Computed values

[r²SCAN] amorphous InGaZnO4, In atom (neighbours O at 2.06, 2.14, 2.16, 2.20 and 2.20 Å; H at 2.17 Å; nearest metal Ga at 2.97 Å; 2.17 Å from the defect) at an O vacancy holding one H (charge 0; as H on metal; the missing O was bonded to 3 In and 1 Zn; nearest metals Zn at 1.8 Å, In at 1.9 Å, In at 2.3 Å, In at 2.3 Å and Ga at 3.5 Å) (remark: a learned potential made the glass; it may ionize in a larger cell; this form is never the stable one in HSE06): s-projected atomic spin population (PAW sphere) = 0.007 electrons, p-projected spin density integrated over the atomic PAW sphere = 0.004 electrons, local d spin magnetization in the PAW sphere = 0.003 electrons